First-principles data

* an O vacancy near the interface of amorphous Al2O3 on amorphous InGa3Zn2O8, 2.4 Å into the amorphous InGa3Zn2O8 from interface 1, at a site bonded to 2 Ga + 2 Zn: HSE06 (remark: one site in one model; one charge is only metastable; the glass itself may hold the carrier; includes a wider rearrangement of the stack; not converged with the cell's size; a lower structure may be missing; this method missed its lab check; includes rebonding) energy of the vertical +1 → +2 charge transition level measured from the valence band edge of amorphous InGa3Zn2O8 1.29 eV, E_relax after vertical transition (+1 → +2) 1.60 eV, offset ΔQ of the potential energy minima in the configuration coordinate diagram, +2/+1 11.7 amu^½ Å
* the reaction Al(CH3)3F* + TiF3* → Al(CH3)2F* + Ti(CH3)F3* on Al-terminated γ-TiAl(110): rev-vdW-DF2 (remark: this method missed its lab check; a lower minimum lies just before the saddle) ETS − EIS, with the reactants adsorbed separately as the initial state 0.58 eV
* the reaction SiH2* → SiH* + H* on Ir(211): rev-vdW-DF2 (remark: not checked against measurements) reaction energy E_rxn, non-interacting separate adsorbates -1.74 eV
* 4H-silicon carbide, cobalt substitutional on carbon (Co(C)), 4H structure, cobalt relaxes away from the quasi-cubic carbon site to resemble an interstitial next to a vacancy, net charge -1, 1 × 10^20 defects/cm^3, ignoring scattering by free carriers, mean over all directions: r2SCAN + T-matrix and Boltzmann transport (remark: this method missed its lab check on dopants that give free carriers; the defect's scattering is probably a little low) relative decrease in lattice thermal conductivity κL at room temperature 66 %, thermal resistivity increment ΔW (300 K) 4.5 m K/kW